First-principles data

compound	space group	case	method	remark	result
surface reaction MoBr4* + SiH3* → MoBr3* + SiH3Br* on the Si-terminated (10-11) surface of hexagonal MoSi2	-	-	rev-vdW-DF2	this method missed its lab check; the surface itself rearranges; the path's real top is probably higher; only an estimate, as no saddle converged; further bonds break past the saddle	ΔE‡ from the separately adsorbed reactants 0.78 eV
amorphous oxide with a metal composition of In:Ga:Zn = 1:4:1	-	Ga atom (bonded to 4 O; 2.92 Å from the defect) at an O vacancy (charge 0; the missing O was bonded to 2 Ga and 1 Zn; nearest metals Zn at 1.3 Å, Ga at 1.5 Å, Ga at 2.9 Å, Ga at 3.2 Å and Ga at 3.3 Å)	r2SCAN meta-GGA	not checked against measurements; a learned potential made the glass; with the core hole its sign may differ	initial-state chemical shift of the Ga 1s binding energy from its mean in the defect-free film 0.33 eV; Ga 1s binding energy shift without final-state effects, relative to the same atom in the absence of the defect 0.33 eV
BaF2(111)	-	reaction Ba(OCH3)* + F* → Ba vacancy + BaF(OCH3)(g) at a top Ba atom (originally bonded to 7 F), 1.48 nm² cell	r2SCAN+rVV10	not checked against measurements	energy to desorb the etch product 5.84 eV
wurtzite aluminum nitride	P63mc, No. 186	vacancy–Zr complex (V_N–Zr_Al), charge +1, spin 1/2, about Cs symmetry, nucleus: Al with 3 N at 1.86 to 1.90 Å, 3.04 Å from the atom with the most spin, mean of 2 alike	DD-PBE0 on HSE06 geometries	-	e²qQ/h of ²⁷Al 10.2 MHz; Voronoi spin population of the atom 0.053 electrons
anatase (titanium dioxide)	-	Y–Mg complex (Y_Ti–Mg_Ti), charge state -1	r2SCAN meta-GGA	such values missed their lab check, which had only other elements	initial-state Ti 2p core-level shift ΔEB with respect to the perfect crystal for the atom at 2.9 Å from the defect centre -0.71 eV; mean initial-state Ti 2p binding energy shift of 2 atoms at 3.4 Å from the defect centre, relative to the pristine crystal -0.28 eV
a 2-atom Pd cluster on bare RuO2(110)	-	lowest form found, unreacted with the surface	DFT (PBEsol)	the same calculation in r2SCAN+rVV10 missed its lab check; the slab's magnetism may be an artefact	−E_form per atom of the adsorbed cluster, relative to isolated adatoms (positive = stable) 0.35 eV; energy required to detach a single atom from the cluster onto the bare surface as an isolated adatom 0.71 eV; ΔE per atom relative to bulk metal 1.59 eV; E_bind per atom, free-atom reference (positive = stable) 2.86 eV
cubic gallium arsenide	-	Sn–As complex (Sn_Ga–As_Ga), charge +1, atom: Ga with 4 As at 2.44 to 2.47 Å, 4.0 Å from the defect	r2SCAN ΔSCF	such values missed their lab check, which had only other elements; one k-point can split like atoms by about 0.3 eV	Ga 2p core-level binding energy shift from the defect-free crystal 0.31 eV; initial-state Ga 2p binding-energy shift with respect to the pristine crystal 0.34 eV; final-state term of the Ga 2p CLS (referenced to the defect-free bulk) -0.03 eV
W diffusion along the (11-23)[1-100] symmetric tilt grain boundary in hcp Ru	-	-	RPBE	the same calculation in r2SCAN missed its lab check	activation enthalpy of diffusion in the [1-100] direction, including any defect formation enthalpy 2.56 eV; activation enthalpy of diffusion in the [11-2-2] direction, including any defect formation enthalpy 2.79 eV
the reactant complex of the gas-phase ligand exchange ReF6 + AlCl3 → ReClF5 + AlCl2F	-	doublet	PBE0-D3(BJ)//ωB97X-D3(BJ)	not checked against measurements; strong spin-orbit coupling is left out	H − H(separated reactants) at 298 K -39.6 kJ mol⁻¹
amorphous oxide with a metal composition of In:Ga:Zn = 3:1:2	-	Zn atom (neighbours O at 1.91, 1.92, 2.00 and 2.03 Å; nearest metal Ga at 2.77 Å; 3.78 Å from the defect) at interstitial H (charge +1; as a hydroxyl; nearest metals Ga at 2.3 Å, In at 2.7 Å, In at 2.7 Å, In at 2.9 Å and In at 2.9 Å)	r2SCAN meta-GGA	such values missed their lab check; a learned potential made the glass; includes a lasting rearrangement of the glass; the sign means little, as η is near 1	⁶⁷Zn NQCC (C_Q) -22.5 MHz; quadrupole asymmetry parameter η 0.98
amorphous In-Ga oxide (In:Ga = 2:1)	-	Ga atom (bonded to 5 O; to 4 O without the defect; 2.42 Å from the defect) at interstitial H (charge -1; as a hydroxyl; nearest metals Ga at 2.4 Å, In at 2.7 Å, In at 2.8 Å, Ga at 2.8 Å and In at 3.0 Å)	r2SCAN meta-GGA	not checked against measurements; a learned potential made the glass; it may ionize in a larger cell; metals trap two of the electrons, and in HSE06 such forms are almost never as stable as charge +1; without the cell's charged background, about 0.2 eV higher per unit of positive charge; with the core hole its sign may differ	initial-state chemical shift of the Ga 1s binding energy from its mean in the defect-free film 0.00 eV; Ga 1s binding energy shift without final-state effects, relative to the same atom in the absence of the defect -0.42 eV
Nb-doped 2H-MoTe2 (P63/mmc) with 4.17% of Mo sites substituted (5.4×10²⁰ cm⁻³)	-	layered bulk, periodic dopants (q = 0), undoped r2SCAN+rVV10 cell, w/o SOC	HSE06 on r2SCAN+rVV10 geometries	not checked against measurements	depth of EF below the valence-band edge for rigid undoped-host bands with the same hole count 0.141 eV; Fermi-level density of states N(EF) for the same number of holes in rigid host bands 7.5e+21 per eV per cm³
AlH2Cp adsorbed on Al-terminated NiAl(100)	-	-	rev-vdW-DF2	this method missed its lab check; an adsorbate's ring lies on the surface, and has nearly left its metal	formation energy (against AlH2Cp(g)) -3.44 eV; formation energy E_f with respect to solid aluminum and gaseous CH4 and H2 3.15 eV
Si3N4/Al0.25Ga0.75N (polar faces)	-	N atom (bonded to 1 N at 1.51 Å and 2 Si at 1.80 to 1.90 Å; 3.1 Å from the defect's centre; 2.2 Å into the amorphous Si3N4 from the interface at the N face (000-1) of Al0.25Ga0.75N) at an N dangling bond (backed by two Ga and one Al) (charge +1; 0.6 Å into the Al0.25Ga0.75N from the interface at the N face (000-1) of Al0.25Ga0.75N) in a stack	HSE06 hybrid DFT	one small model of the interface; the defect has rebonded away from its first site	net charge on N from ground-state IAO population analysis -0.72 e
W/o-Hf0.5Zr0.5O2/W stack in short circuit ((001)-oriented Pca2_1 film, (110)-oriented metal)	-	8 cation planes thick, ordered alloy, bcc W strained to fit the film, abrupt single-domain model, polarization counted from cubic fluorite, with Mo in place of all the outermost cations and 1 O added for each outermost cation at its top interface, polarized away from the top interface	RPBE on r2SCAN+rVV10 geometries	not checked against measurements; sensitive to spin	top-contact Schottky barrier for electrons minus that of the stoichiometric contact 0.62 eV
a parallel bilayer of GaSe in AbbA BccB stacking	-	under a vertical pressure of 8 GPa, sites lettered from the bottom, anions in capitals	rev-vdW-DF2	not checked against measurements; sensitive to the choice of valence shells	van der Waals gap (distance between facing atomic planes) 2.542 angstrom
the reaction NO* → N* + O* on Al/Ru-terminated RuAl(110)	-	-	rev-vdW-DF2	this method missed its lab check	barrier height from the adsorbed reactant to the transition state 0.24 eV
bare Co(0001) slab	-	C atom (bonded to H, 2 C and Ru, and to Co of the surface) of intact adsorbed RuCp2, θ = 1.19 nm⁻²	r2SCAN ΔSCF on r2SCAN+rVV10 geometries	its lab check passed, but had no case like this; partly dissociated, with a bond stretched by over 18%; at best metastable, as a reacted form is lower	BE(C 1s) relative to the Fermi edge with single-line experimental calibration 284.15 eV
gaseous SiI2	-	name: diiodosilylene	G0W0@ωB97X-D3(BJ)//ωB97X-D3(BJ)	not checked against measurements	ionization energy of occupied level 8, counted from the highest, degenerate levels grouped 21.1 eV; ionization energy of occupied level 9, counted from the highest, degenerate levels grouped 21.9 eV
the reaction Rh(acac)(cod)* → Rh(cyclo[CCH2CH2CHCHCH2CH2CH])(acac)* + H* on Rh(211) precovered with 11.2 H per nm²	-	1.78 nm² cell, acac: acetylacetonate, cod: 1,5-cyclooctadiene	rev-vdW-DF2	this method missed its lab check on clean surfaces' barriers; the clean surface was searched harder than the layer; it binds differently on the clean surface	ETS(covered) − ETS(clean), both relative to the gas phase 1.20 eV
As-site-doped BAs (F-43m) with 5.7×10²⁰ O atoms per cm³ (1.56% of that sublattice)	-	neutral dopant superlattice, r2SCAN cell parameters of the undoped host, mm2 (C2v) symmetry at the dopant, SOC excluded	r2SCAN meta-GGA	not checked against measurements; another form is close in energy, and other methods may prefer it	calculated band center of the lowest spin-majority impurity band in the band gap, measured from the valence band maximum 0.13 eV; calculated bottom of the lowest majority-spin dopant-induced band in the gap, with respect to the VBM 0.04 eV; calculated upper edge of the lowest majority-spin in-gap impurity band above the VBM 0.22 eV; electron occupancy of the lowest spin-up (majority) impurity band in the gap 100 %; O character of the lowest majority spin in-gap impurity band 5 %; projection onto O's neighbours of the lowest-lying spin-majority in-gap impurity band 42 %
parallel bilayer of CdCl2 in AbC CaB stacking	-	stacking listed bottom to top, anions in uppercase	rev-vdW-DF2	not checked against measurements	relative energy with respect to AbC AbC stacking 57.28 meV per unit cell; van der Waals gap (distance between facing atomic planes) 3.605 angstrom
amorphous Ga-Zn oxide (Ga:Zn = 5:1)	-	Ga atom (bonded to 5 O at 1.85 to 2.05 Å), defect-free, quenched sample 6	r2SCAN with semicore states	such values missed their lab check; a learned potential made the glass	gallium-71 quadrupolar coupling C_Q -15.7 MHz
wurtzite gallium nitride	P63mc, No. 186	vacancy–Si complex (V_Ga–Si_Ga), charge -2, C1 symmetry, local vibrational mode: the 2nd highest of 6 found about its light atoms, mostly of atoms other than the defect's Si	r2SCAN meta-GGA	the defect has a further local mode, which wasn't calculated; may lie within the host's longitudinal optical band	²⁸Si→³⁰Si isotope shift of the harmonic frequency for the defect's Si atom -2.1 cm-1; harmonic ¹⁴N → ¹⁵N isotope shift for an N atom 1.79 Å from the defect Si atom -7.1 cm-1
alpha-alumina	R-3c, No. 167	H–Hf complex (H_i–Hf_Al), spin magnetic moments of 0 and 1 μB in charge states +2 and +1, respectively, metastable in charge state +1	HSE06 hybrid DFT	one charge is never the lowest (negative U); the pair isn't bound at some charges; such values missed their lab check	FWHM at 0 K of the luminescence from hole capture by a centre of charge +1 0.70 eV
layered hexagonal AlN co-doped with 16.7 cat% Ca and 16.7 cat% Si, held flat	-	in-plane lattice fixed to that of wurtzite (0001) at +1% biaxial strain, one Al32Ca8Si8N48 special quasirandom structure	r2SCAN+rVV10	-	volume per cation 20.58 Å^3; axial ratio c/a 1.434; half the trace of the in-plane stress tensor (tensile positive) -19.0 GPa
copper	Fm-3m, No. 225	decohesion at a (100) layer of lanthanum atoms substituting for copper, La areal density 3.92 nm⁻², i.e. 1 per 4 in-plane primitive cells, uncharged cell, interlayer spacing 1.79 Å at the cut	RPBE on rescaled r2SCAN geometries	not checked against measurements	relaxed work of separation W_sep (both surfaces combined) 0.931 J/m2
SrHfO3 (perovskite, 8 f.u.) with W-for-Hf substitution (×1) and Sr vacancy (×1)	-	most stable configuration found, fully relaxed, P1 symmetry, pseudocubic a ≤ b ≤ c	PBEsol on r2SCAN+rVV10 geometries	not checked against measurements	mean Sr Born charge Z* parallel to a 2.48 e; bb component of the Born effective charge tensor averaged over Sr sites 2.51 e; mean Sr Born charge Z* parallel to the c axis 2.53 e; mean Hf Born charge Z* parallel to a 5.88 e; bb component of the Born effective charge tensor averaged over Hf sites 5.84 e; mean Hf Born charge Z* parallel to the c axis 5.98 e
the aqueous equilibrium [Pb(H3SiO4)(H2O)3]⁺ ⇌ [Pb(H3SiO4)(OH)(H2O)2] + H⁺	-	ligand, in any protonation state: silicate	r2SCAN-D4/SMD//B3LYP-D4 with 12 explicit outer waters	the same calculation in ωB97M-V/SMD missed its lab check; the method's mean absolute error on like measurements is 2.6 log units	pKa (25 °C) 5.0
amorphous In-Zn oxide (In:Zn = 1:5)	-	Zn atom (bonded to 4 O; 3.71 Å from the defect) at interstitial H (charge -1; as H on metal; nearest metals Zn at 1.7 Å, Zn at 1.7 Å, Zn at 1.7 Å, Zn at 3.3 Å and Zn at 3.4 Å)	r2SCAN meta-GGA	not checked against measurements; a learned potential made the glass; usually not the lowest form at this charge; without the cell's charged background, about 0.2 eV higher per unit of positive charge; with the core hole its sign may differ	initial-state chemical shift of the Zn 1s binding energy from its mean in the defect-free film -0.19 eV; Zn 1s binding energy shift without final-state effects, relative to the same atom in the absence of the defect -0.24 eV
monoclinic ZrO2	P21/c	La on Zr's site next to interstitial H, charge -1, spin 1/2, about C1 symmetry, nucleus: Zr with 7 O at 2.06 to 2.28 Å, 3.58 Å from the atom with the most spin	DD-PBE0 on HSE06 geometries	this charge is never the stable one	Voronoi spin population of the atom 0.014 electrons
amorphous Al2O3 between Mo(110) electrodes with 6.2 more O per nm²	-	Mo atom (bonded to 1 O at 2.10 Å, 1 C at 2.28 Å and 8 Mo at 2.61 to 3.26 Å; bonded to the added C; in the electrode's outer plane) at C on O's site (0.9 Å outside the electrode's outer plane) in a stack	LAK ΔSCF on r2SCAN geometries	atoms' shifts narrowly missed their lab check; one small model of the interface; the stack has a lower, rebuilt form; includes a wider rearrangement of the stack; atoms move off their sites	Mo 3d core-level shift relative to the same atom in the defect-free structure -0.37 eV